Computed values

| Crystal | Symmetry | Case | Functional | Remark | Valence band maximum below the vacuum level [eV] | measured |
|---|---|---|---|---|---|---|
| α-tin(II) oxide | - | ultrathin sheet, 2L | DFT (LDA) | - | 4.7 | SnO (P4/nmm): ionisation energy 4.65 eV (film, p-type, measured in air, photoelectron spectroscopy in air) |
| 3R-MoSSe | No. 160 | ultrathin sheet, 1-layer | HSE06@PBE | doubtful | 5.4 | - |
| Hf2ZrSe6 | P-31m | sheet, 3 layers | PBE+D3(BJ) | - | 5.5 | - |
| SnBiSbTe4 | - | neutral missing Te atom (V_Te) (next to 3 Sb and 3 Sn) in a sheet, 28-atom host supercell | PBE+D3 | - | 4.2 | - |
| magnesium monoxide | No. 225 | (110)-oriented surface, 12.0 Å thick layer | DFT-PBE | - | 4.7 | MgO (Fm-3m): ionisation energy 9.1 eV (UPS) |
| SnPtSe2S2 | - | ultrathin sheet | DFT-PBEsol | - | 5.4 | - |
| Hf3Se5S | - | ultrathin sheet | optB88-vdW | - | 5.9 | - |
| Zn4S3Se | No. 156 | (11-20)-oriented surface, 7.6 Å thick layer | PBE+D3 | - | 6.0 | - |